Computed values

| compound | space group | system | theory | result |
|---|---|---|---|---|
| In$_2$AlAs$_3$ | P3m1 | - | PBEsol | elastic stiffness c33 115.3 GPa; elastic stiffness c44 26.41 GPa; VRH Poisson's ratio 0.287; Vickers hardness (empirical model) 4.554 GPa; polycrystalline longitudinal sound velocity 4.470 km s⁻¹; transverse elastic wave velocity in the polycrystal 2.442 km s⁻¹ |
| Cd$_2$Cr$_3$O$_8$ | P$\bar{1}$ | - | PBE+U | net spin moment 0.00 μ_B/atom |
| MnFe$_2$Pt$_3$Ni$_6$ | Pmm2 | - | PBEsol | enthalpy of formation -0.17 eV atom⁻¹ |
| rock-salt PbSe | Fm-3m | +1.6% biaxial strain in the (110) plane | LDA | ΔE vs. the undeformed cell 4.308 meV/atom; ⟨σ$_∥$⟩ (tension positive) 1.626 GPa |